Calculated properties

compound  symmetry  system  theory  remark  result  experiment
orthorhombic Pca2_1 Hf0.5Zr0.5O2 doped with Si on 3.12% of the cation sites, with uncompensated vacancies on 1.56% of the O sites  -  zero stress, one Zr16Hf15SiO63 special quasirandom structure (SQS)  r2SCAN+rVV10  -  mean Bader charge on Si atoms 1.86 e; mean Bader charge on Hf atoms 2.73 e; mean Bader charge on Zr atoms 2.69 e; mean Bader charge on O atoms -1.36 e  -
C6* (ring) → C6* (chain) on Ru(0001)  -  chain-C6: a chain of bare carbon atoms, ring-C6: a ring of bare carbon atoms  harmonic transition-state theory on optB88-vdW//rev-vdW-DF2  the same calculation in rev-vdW-DF2 missed its lab check on barriers  log10(k_1/s⁻¹), forward step, T = 200 °C 5.6; log10(k_1/s⁻¹), forward step, T = 300 °C 7.0; log10(k_1/s⁻¹), forward step, T = 400 °C 8.0; log10(k_rev/s⁻¹) at 300 °C -0.1  -
adsorbed N2O on Ni(111)  -  -  optB88-vdW//rev-vdW-DF2  the same calculation in rev-vdW-DF2 missed its lab check  energy of adsorption (negative = exothermic) -0.61 eV; formation energy referenced to gas-phase NH3, H2O and H2 3.68 eV  -
the gas-phase reaction GaH2(NCO) → GaH2 + NCO  -  -  a collision-limit estimate on ωB97M(2)//PBE0-D3(BJ)  not checked against measurements  log10 of the upper-bound first-order rate constant (s⁻¹) in the high-pressure limit at 200 °C -32.1; log10 of the upper-bound first-order rate constant (s⁻¹) in the high-pressure limit at 300 °C -23.4; log10 of the upper-bound first-order rate constant (s⁻¹) in the high-pressure limit at 400 °C -17.3  -
free-standing (-101) slab of monoclinic (P21/c) HfO2 with 8 cation layers  -  each face with 3 O exchanged for NH per 35 Å²  r2SCAN+rVV10  the same calculation in HSE06 missed its lab check; sensitive to the arrangement of H; the k-mesh can miss a band edge  ionisation energy from the bulk band edge (mean of both faces) 5.44 eV  -
the gas-phase dissociative ionization e⁻ + [CuI]2 → CuI⁺ + CuI + 2 e⁻  -  -  r2SCAN-D4//ωB97X-D3(BJ)  not checked against measurements; includes a large, rough spin-orbit shift  0 K thermochemical limit for the reaction 11.33 eV  -
germanium-I  -  Mg_{i}, in the lowest-lying minimum on its diffusion path  DFT (r2SCAN)  this method missed its lab check  isotropic elastic dipole in charge state +2 with the Fermi level at the VBM (positive for lattice expansion) 8.9 eV  -
MeSO3H adsorbed on bare TiN(100)  -  coverage 0.86 per nm², intact  r2SCAN+rVV10  at best metastable, as a reacted form is lower in r2SCAN+rVV10  shortest interfacial O-Ti bond, adsorbate O to substrate Ti 2.34 Å; largest change in S-O bond length on adsorption 0.018 Å; largest change in S-C bond length on adsorption -0.012 Å  -
cubic molybdenum  Im-3m  (901)-oriented surface, vicinal to (100), no surface reconstruction  RPBE on rescaled PBEsol geometries  not checked against measurements  WF 3.67 eV  Mo (Im-3m): work function = 4.5 eV (polycrystal, Kelvin probe)
gaseous Ru(acac)2(CO)2  -  name: bis(acetylacetonato)dicarbonylruthenium  PBE0-D3(BJ)//ωB97X-D3(BJ)  not checked against measurements  vertical ionization energy 7.62 eV; IP_ad 7.30 eV; adiabatic electron affinity EA_ad 0.82 eV; VDE of the anion 2.44 eV  -
Ga–As bond cleavage in Ga(OH)2(H2O)-AsH2 (a cluster model of GaAs) by H3PO4 in aqueous solution  -  3 additional explicit water molecules, 1 M etchant, pathway in which the metal first binds the incoming group  r2SCAN-D4/SMD//B3LYP-D4  this method missed its lab check; the change with temperature is unreliable; the metal has fewer neighbors than in many solids, so may react far more easily than its film; the metal may hold too few waters; ωB97M-V's barriers on metals are below measured ones  log10 of the reaction rate per bond in 1/s from the Eyring equation at 80 °C with 1 M etchant 4.1; log10 of the reaction rate per bond in 1/s from the Eyring equation at 160 °C with 1 M etchant 5.7  -
an O vacancy in amorphous In-Zn oxide (In:Zn = 1:5)  -  150-atom sample no. 1, Fermi level at the conduction band minimum, against ½O2  DFT (r2SCAN)  a learned potential made the glass; not checked against measurements; corrected for the glass's own relaxation  defect formation energy at the lowest-energy site, q = +2 1.66 eV  -
B on W's site in amorphous W2N  -  mean over sites  RPBE on r2SCAN geometries  not checked against measurements; a learned potential made the glass; some hops end in hardly any well; some hops don't start from their lowest state; sites were chosen for an easy hop of the host's atom  migration energy for exchange with a neighbouring W vacancy 1.60 eV  -
cubic gold  Fm-3m  intrinsic stacking fault on (111), in-plane biaxial strain of +2% (positive = tensile)  PBEsol on r2SCAN geometries  not checked against measurements  fault energy per unit area 72.0 mJ/m²  -
InGaZnO4 in a low-density amorphous state at 5.53 g/cm³  -  O atom (bonded to 2 In and 1 Ga at 1.86 to 2.16 Å), defect-free quenched configuration #1  LAK on r2SCAN geometries  such values missed their lab check; a learned potential made the glass  C_Q (e²qQ/h) of ¹⁷O 4.92 MHz  -
unsupported 6-cation-layer (100) slab cleaved from ferroelectric o-HfO2 (Pca21)  -  polar axis ∥ c, uncapped, 1×2 cell, Hf-site La doping in the surface cation plane, 2 La and 1 O vacancy per 51 Å²  PBEsol on r2SCAN+rVV10 geometries  not checked against measurements; the doped film is only metastable  La solution energy with hexagonal La2O3 as reactant and monoclinic HfO2 as product -0.530 eV per La; vacuum-level offset of the doped film minus that of the undoped film (dopant-side face relative to the opposite face) -2.02 eV  -
gas-phase reaction [Mg(NEt2)2]2 → 2 Mg(NEt2)2  -  -  a collision-limit estimate on r2SCAN-D4//PBE0-D3(BJ)  not checked against measurements  log10 of the upper-bound first-order rate constant (s⁻¹) in the high-pressure limit at 200 °C -3.3; log10 of the upper-bound first-order rate constant (s⁻¹) in the high-pressure limit at 300 °C 0.9; log10 of the upper-bound first-order rate constant (s⁻¹) in the high-pressure limit at 400 °C 3.9  -
gaseous TiOI⁻  -  triplet, anion of: iodooxotitanium  PBE0-D3(BJ)//ωB97X-D3(BJ)  the singlet is spin-contaminated, so the true gap is probably about twice this  E_el(S = 0) − E_el(S = 1) 0.22 eV  -
otherwise H-covered Si(001)-2×1 with rebonded SB steps  -  reaction SiH2I2(g) → SiH2I* + I* (dissociative adsorption) at two neighbouring rebonded atoms at a step's foot (bare Si and bare Si), 4.73 nm² cell  HSE06-D3(BJ)//r2SCAN+rVV10  not checked against measurements  adsorption energy prior to reaction, negative for binding -0.91 eV; overall reaction energy, from the separated reactants to the product -3.21 eV  -
amorphous In-Ga oxide (In:Ga = 2:1)  -  In atom (bonded to 6 O at 2.02 to 2.62 Å), defect-free, quenched sample 2  LAK on r2SCAN geometries  such values missed their lab check, which had only other elements; a learned potential made the glass  nuclear quadrupole interaction constant C_Q(¹¹⁵In) 255 MHz  -
gas-phase reaction ZnCl(OEt) → ZnCl + OEt  -  -  ωB97M-V//PBE0-D3(BJ)  not checked against measurements; unsure, as CCSD(T) disagrees  bond-breaking enthalpy at 298 K 338.0 kJ mol⁻¹; reaction free energy at 298 K and 1 bar 290 kJ mol⁻¹; reaction free energy at 500 K and 1 bar 256 kJ mol⁻¹; reaction free energy at 700 K and 1 bar 221 kJ mol⁻¹  -
interstitial H in amorphous In-Zn oxide (In:Zn = 1:3)  -  153-atom sample no. 6  HSE06 (relaxed in HSE06) + transition-state theory with r2SCAN prefactors  a learned potential made the glass; the activation energy is too high, to judge by measurements  activation energy for defect diffusion (charge +1, 100–400 °C) 1.53 eV; base-10 logarithm of the diffusivity prefactor D_0 in cm²/s in the +1 charge state, 100–400 °C -1.3  -
gas-phase dissociative ionization e⁻ + Al(allyl)2 → Al(allyl) + allyl⁺ + 2 e⁻  -  -  ωB97M-V//ωB97X-D3(BJ)  not checked against measurements  0 K thermochemical limit for the reaction 9.05 eV  -
MFM capacitor at 0 V (ferroelectric: tetragonal P4mm PbTiO3 (001), both electrodes: Pt (001))  -  17 cation planes thick, ending in TiO2, fcc Pt strained to fit the film, abrupt single-domain model, with Hf in place of all the outermost cations at its top interface, polarized away from the top interface, planes counted from the interface that the polarization points away from  r2SCAN+rVV10  not checked against measurements  out-of-plane polar displacement of cations relative to anions in cation layer 13 0.34 Å; out-of-plane polar displacement of cations relative to anions in cation layer 14 0.47 Å; out-of-plane polar displacement of cations relative to anions in cation layer 15 0.35 Å; out-of-plane polar displacement of cations relative to anions in cation layer 16 0.44 Å; out-of-plane polar displacement of cations relative to anions in cation layer 17 0.43 Å  -
wurtzite AlN  P63mc  Pd on Al's site, neutral, 3 unpaired electrons, 1e20 defects/cm³  PBEsol (partly with r2SCAN force constants) + T-matrix and Boltzmann transport  the same calculation in r2SCAN missed its lab check; leaves out scattering by the defect's spin or reorientation  in-plane (⊥ c) lattice thermal conductivity at 300 K 121 W/m-K; lattice thermal conductivity along the c axis at 300 K 123 W/m-K  -
ferroelectric Pca2_1 HfO2(001) film sandwiched between Ag(111) electrodes under short-circuit conditions  -  8 cation layers, mismatch taken up by straining the fcc Ag, abrupt interfaces, no domain walls, P = 0 taken at cubic fluorite  TASK on r2SCAN+rVV10 geometries  the same calculation in r2SCAN+rVV10 missed its lab check; includes any change in the interface's bonding  electron barrier change ΔΦ_n upon polarization switching (away from the electrode minus toward it) 0.37 eV  -
hydrogenated amorphous silicon nitride (a-SiN:H, 20 at.% H, Si44N62H26 supercell)  -  reaction Si-N + HF → Si-F + H-N of one molecule with one Si-N bond, one typical site: 1.76 Å bond, attacked Si with 4 N neighbors, leaving N with 1 H and 2 Si neighbors, angles to the bond 103° and 121°  r2SCAN+rVV10  the glass is a bond-switching model  zero-point correction ΔE_ZPE for the intact molecule adjacent to the bond before reaction (vs. isolated molecule and pristine glass) 0.07 eV  -
otherwise hydrogen-covered 4H-SiC(11-20)  -  reaction NH2* → NH2(g) (desorption of a radical) at a surface Si atom, with an H-terminated C neighbour, 1.07 nm² supercell  RPBE//r2SCAN+rVV10  not checked against measurements  E_des 3.91 eV  -
otherwise H-terminated Si(001)-(2×1)  -  reaction C2H4(g) → C2H4* (addition to dangling bonds; one C atom bonds to each site) at the two atoms of one dimer (bare Ge and bare Ge), 2.36 nm² simulation cell  transition-state theory on ωB97M-V//r2SCAN+rVV10  r2SCAN+rVV10 missed its lab check on barriers  lg(k/s⁻¹), adsorbed state → TS, at 800 °C 9.7; lg(k/s⁻¹), adsorbed state → TS, at 1000 °C 10.1  -
the gas-phase reaction SiCl(CH3)3 + Si(CH3)(OSiH3)3 → Si(CH3)4 + SiCl(OSiH3)3  -  second reactant: a molecular model of a methyl; surface modeled: a low-k organosilicate  transition-state theory with Eckart tunneling on PBE0-D3(BJ)//ωB97X-D3(BJ)  not checked against measurements; another of the model's groups binds in the highest saddle, which may lie too low  log10(k_∞/cm³ molecule⁻¹ s⁻¹) at 100 °C -46.4; log10(k_∞/cm³ molecule⁻¹ s⁻¹) at 200 °C -40.0; log10(k_∞/cm³ molecule⁻¹ s⁻¹) at 300 °C -35.8; log10(k_∞/cm³ molecule⁻¹ s⁻¹) at 400 °C -32.8  -
elementary step AlH(CH3)Cl* + * → AlH(CH3)* + Cl* on θ-CuAl2(001) with Al termination  -  -  harmonic transition-state theory on r2SCAN+rVV10//rev-vdW-DF2  the same calculation in rev-vdW-DF2 missed its lab check on barriers  log10(k_1/s⁻¹), forward step, T = 200 °C 9.1; log10(k_1/s⁻¹), forward step, T = 300 °C 9.8; log10(k_1/s⁻¹), forward step, T = 400 °C 10.3; log10 of the reverse reaction rate per site in s⁻¹ at unit coverages and 300 °C 11.9; log10 of the fraction of gas-phase collisions with the surface that lead to reaction at 300 °C 0.0  -
lithium- and boron-codoped wurtzite ZnO, with 8.33% and 8.33% of cation sites occupied, respectively  -  zero stress, one Zn40Li4B4O48 special quasirandom structure (SQS)  hybrid DFT (HSE06)  the same calculation in r2SCAN+rVV10 missed its lab check  ε_∞,⊥ 3.50; extraordinary component of the high-frequency dielectric tensor, E ∥ c 3.58  -